Task: estimate the r2SCAN+rVV10 result for the (101̄0) surface plane of calcium tin telluride CaSn₂Te₃ (No. 164) (7.7 Å thick film).
Answer: calculated E_g 0.67 eV

Task: estimate the HSE06 result for the (112̄0) surface plane of sodium oxide NaO (No. 194) (3.7 Å thick film).
Answer: calculated E_g 2.41 eV

Task: estimate the optB88-vdW result for Co4InSn4Pb3 (Amm2).
Answer: calculated E_g 0.00 eV

Task: estimate the HISS result for a (10-10) film of Pd4Cu3Ga2 (about 7 Å thick (on the ordered crystal's own axes), with Mn for the outermost Cu).
Answer: calculated E_g 0.00 eV

Q: What does LDA (VWN) give for In2Te3 (C2/m)?
A: The calculated E_g is 0.00 eV.
As measured, In2Te3 (α, F-43m) has a band gap of 1.2 eV (0 K).

Q: What does r²SCAN give for the (1 0 0) surface plane of niobium vanadium nitride NbVN₂ (No. 44) (4.3 Å thick film)?
A: The calculated E_g is 0.00 eV.

Task: estimate the HISS result for VAu intermetallic (No. 11).
Answer: calculated E_g 0.00 eV

Task: estimate the DD-RSH-CAM result for TiHfSiGeO₈ (No. 44).
Answer: calculated E_g 4.76 eV

Q: What does PBEsol give for the potassium praseodymium sulfide KPrS₂ (No. 166)?
A: The calculated E_g is 0.00 eV.

Task: estimate the LDA result for the (0 0 1) surface plane of PdIn intermetallic (No. 198) (10.4 Å thick film).
Answer: calculated E_g 0.00 eV
Experimentally, bulk PdIn (B2, Pm-3m) has a band gap of 0 eV (a metal, no gap).

Q: What does PBEsol give for Ta₄W₃ intermetallic (No. 69) (remark: doubtful: it relaxed to a cell whose proportions differ from the given one's by over 8%)?
A: The calculated E_g is 0.00 eV.

Task: estimate the optB86b-vdW result for Pd₂NiAu intermetallic (No. 123).
Answer: calculated E_g 0.00 eV

Q: What does HSE06 give for Ti3TaRu2 (P4/mmm)?
A: The calculated E_g is 0.00 eV.

Q: What does HISS give for the (1 0 0) surface plane of lanthanum cobalt antimonide LaCoSb₂ (No. 129) (6.5 Å thick film)?
A: The calculated E_g is 0.00 eV.

Task: estimate the HISS result for the (0 0 1) surface plane of lanthanum rhodium germanide LaRhGe₂ (No. 63) (4.3 Å thick film).
Answer: calculated E_g 0.00 eV

Q: What does sX-LDA give for Ga₅PSb₄ (No. 44)?
A: The calculated E_g is 0.35 eV.

Task: estimate the HSE06 result for SrCa₃Zn₂ intermetallic (No. 123).
Answer: calculated E_g 0.00 eV

Task: estimate the r2SCAN+SOC result for the (101̄0) surface plane of Sc₄Ru₃Ga intermetallic (No. 166) (6.5 Å thick film).
Answer: calculated E_g 0.00 eV

Q: What does HSE06 give for Cs2Sb (Pnma)?
A: The calculated E_g is 0.76 eV.

Q: What does LDA give for the (101̄1) surface plane of titanium selenide Ti₂Se₃ (No. 167) (7.8 Å thick film)?
A: The calculated E_g is 0.19 eV.

Q: What does HSE06 give for a (101) film of Hf₃Ru₂Pd intermetallic (slab thickness ca. 12 Å, Miller indices {310} referred to the underlying cubic lattice)?
A: The calculated E_g is 0.00 eV.

Q: What does HSE06 give for a (010) film of Nb3Ru (about 9 Å thick ({110} on the underlying cubic axes))?
A: The calculated E_g is 0.00 eV.

Task: estimate the PBEsol result for the (1 0 0) surface plane of potassium indium telluride KInTe₂ (No. 140) (8.6 Å thick film).
Answer: calculated E_g 1.60 eV

Task: estimate the HSE06 result for Sn₂Cd₂P₃As (No. 5).
Answer: calculated E_g 0.94 eV

Task: estimate the LDA result for the beryllium hydride BeH₂ (No. 122).
Answer: calculated E_g 5.75 eV

Q: What does HSE06 give for the magnesium iridium antimonide Mg₂Ir₃Sb (No. 164)?
A: The calculated E_g is 0.00 eV.

Q: What does HSE06 give for the (1 0 0) surface plane of Sn₂Ge₃C (No. 44) (7.8 Å thick film)?
A: The calculated E_g is 0.56 eV.

Q: What does HSE06 give for Ag₃TeSeS₂F (No. 8)?
A: The calculated E_g is 2.13 eV.

Q: What does SCAN+rVV10 give for the (1 1 0) surface plane of Al₂SiS (No. 122) (3.9 Å thick film)?
A: The calculated E_g is 1.67 eV.

Task: estimate the MS0 result for the (112̄0) surface plane of radium calcium arsenide RaCa₂As₂ (No. 164) (4.9 Å thick film).
Answer: calculated E_g 1.38 eV

Task: estimate the LAK result for CuAuNiCoN (No. 47).
Answer: calculated E_g 0.00 eV

Task: estimate the r²SCAN result for Zr3IrNi2Zn3 (P-62m).
Answer: calculated E_g 0.00 eV